{"compound": "barium orthogermanate", "space_group": "No. 62", "method": "DFT-PBEsol", "heat of formation [eV/atom]": -2.56}
{"compound": "V3Co4Zn", "space_group": "R-3m", "method": "BEEF-vdW", "remark": "doubtful: it includes the strain energy of another functional's geometry", "heat of formation [eV/atom]": -0.11}
{"compound": "HfCuNiAl", "space_group": "P63mc", "method": "MACE-MPA-0 (machine-learned potential)", "heat of formation [eV/atom]": -0.50}
{"compound": "PtSn₂S₃Se₃", "space_group": "No. 156", "method": "DFT (LDA)", "remark": "doubtful: it includes the strain energy of another functional's geometry", "heat of formation [eV/atom]": -0.42}
{"compound": "FeGa", "space_group": "No. 221", "method": "DFT (LDA)", "heat of formation [eV/atom]": -0.19}
{"compound": "silver(III) oxide", "space_group": "No. 43", "method": "WC", "heat of formation [eV/atom]": -0.09, "observed": "formation enthalpy 33.9 kJ/mol (298 K)"}
{"compound": "MgLaScIn", "space_group": "F-43m", "method": "AM05", "heat of formation [eV/atom]": -0.30}
{"compound": "LaYGa₂Ge₂", "space_group": "No. 164", "method": "MS2", "remark": "doubtful: it includes the strain energy of another functional's geometry", "heat of formation [eV/atom]": -0.74}
{"compound": "Zr₃TiP₂S₄", "space_group": "No. 6", "method": "HSE06+D3(BJ)", "heat of formation [eV/atom]": -1.65}
{"compound": "Na₂HgSiS₄", "space_group": "No. 121", "method": "WC", "heat of formation [eV/atom]": -0.78}
{"compound": "RbLiCdSeS", "space_group": "No. 20", "method": "DFT (LDA)", "remark": "doubtful: it includes the strain energy of another functional's geometry", "heat of formation [eV/atom]": -1.08}
{"compound": "Ca₄P₂IBr", "space_group": "No. 10", "method": "DFT-r2SCAN", "heat of formation [eV/atom]": -1.77}